When In₄Ga₄SSe₇ (P3m1, no. 156) is calculated with MACE-MPA-0+D3(BJ) (machine-learned potential), the polycrystalline shear modulus in the Voigt-Reuss-Hill approximation is 18.23 GPa, the Hill-averaged Young's modulus is 46.26 GPa, the elastic stiffness constant C11 is 77.24 GPa, the elastic stiffness constant C12 is 28.31 GPa, the elastic stiffness constant C13 is 12.18 GPa and the elastic stiffness constant C33 is 51.23 GPa.
We ran r2SCAN on t-tellurium(0001) surface (7.9 Å thick film) and found that its E_vac − E_F is 5.06 eV. As measured, Te (P3121) has a work function of 4.7 eV (polycrystal, preferred literature value).
We ran PBE on a thin (001)-oriented layer of Fe₂Ni₃ (thickness ≈ 13 Å, indexed as {110} in the underlying cubic cell) and found that its magnetic moment is 1.49 μ_B/atom.
We ran PBE on a S_N center (site 1 of 3) in Zr₆CN₃ (R3, no. 146) (1 of 9 replaced) and found that its D(E) averaged from about 0.4 eV below to about 0.4 eV above E_F is 0.527 states/eV per atom.
We ran PBE on a Ga_Al⁰ center (site 1 of 2) in ScGaAl₂O₆ (R3, no. 146) (40-atom simulation cell) and found that its mean outward NN displacement Δr around the defect is 0.064 Å and its largest displacement of a host atom is 0.080 Å.
We ran r2SCAN+rVV10 on ordered NiGe₀.₂₅Si₀.₇₅ (Pm, no. 6) and found that its D(E) averaged from about 0.4 eV below to about 0.4 eV above E_F is 0.284 states/eV per atom.
When PbAs₂O₆(11-20) surface (P-31m, no. 162) (5.0 Å thick film) is calculated with HSE06, the electron affinity is 3.09 eV.
When a Ba_K center in ordered Rb₀.₅K₀.₅H (R-3m, no. 166) (1 of 7 replaced) is calculated with r2SCAN+D3(BJ) (remark: doubtful), the cell spin magnetic moment is 0.480 Bohr magnetons and the largest on-site spin moment is 0.076 Bohr magnetons.
We ran PBEsol on RuIr₃O₈ (C2/m, no. 12) (remark: doubtful: it includes the strain energy of another functional's geometry) and found that its heat of formation is -0.95 eV atom⁻¹.
We ran PBEsol on Na₃Li₃ZnGa₂ (Cm, no. 8) and found that its heat of formation is -0.03 eV atom⁻¹.
When In₂AlNSb₂ (I-4m2, no. 119) is calculated with PBEsol, the V/N is 25.3 Å^3/atom.
We ran LDA on TiMoFe₂(110) surface (P4/mmm, no. 123) (6.3 Å thick film) and found that its E_vac − E_F is 4.37 eV.
We ran PBEsol on TiNbSi₄(010) surface (Amm2, no. 38) (3.6 Å thick film) and found that its D(E) averaged from about 0.2 eV below to about 0.2 eV above E_F is 0.968 states/eV per atom.
When the (010) surface of HfO2 (P21212) (7.7 Å film) is calculated with PBEsol, the valence band maximum below the vacuum level is 3.79 eV.
We ran PBEsol on Pt₃Pd₂ (C2/m, no. 12) (remark: doubtful) and found that its D(E) averaged from about 0.4 eV below to about 0.4 eV above E_F is 1.525 states/eV per atom.
We ran PBEsol on ordered Ga₀.₅Al₀.₅N (Cm, no. 8) and found that its cell parameter a is 16.34 Å, its b-axis length is 3.146 Å and its c-axis lattice parameter is 5.093 Å.
When ordered Sc₀.₅Ga₀.₅N(11-20) surface (P3m1, no. 156) (8.4 Å thick film) is calculated with PBEsol, the calculated E_gap is 1.86 eV.
When AgAl(11-20) surface (R-3m, no. 166) (10.4 Å thick film) is calculated with PW91 (remark: doubtful: it includes the strain energy of another functional's geometry), the E_surf is 0.79 J/m^2.
We ran PBEsol on MgCuZnO₃(11-20) surface (P3m1, no. 156) (6.4 Å thick film) and found that its E_vac − E_F is 4.98 eV.
We ran r2SCAN+D3(BJ) on a 2D slab of ordered In₀.₅Ga₀.₅S (P6₃mc, no. 186) (N = 3 layers) (remark: doubtful) and found that its valence band maximum below the vacuum level is 6.62 eV.
When NaCl-type sodium iodide is calculated with PBE, the heat of formation is -1.39 eV atom⁻¹. Experiment gives it a formation enthalpy of -1.491 eV/atom (298 K).
We ran r2SCAN on Bi substituting for Te (site 3 of 5) in Ge2InSbTe5 (P3m1) (1 in 20) and found that its D(E) averaged from about 0.4 eV below to about 0.4 eV above E_F is 0.266 states/eV per atom.
When InGaTeSe (Ima2, no. 46) is calculated with RPBE (remark: doubtful: it includes the strain energy of another functional's geometry), the heat of formation is -0.33 eV atom⁻¹.
We ran PBEsol on In3GaPAs2Sb (Pm) and found that its mean interatomic distance between indium and its 4 nearest neighbouring atoms is 2.655 Å and its mean interatomic distance between gallium and its 4 nearest neighbouring atoms is 2.510 Å.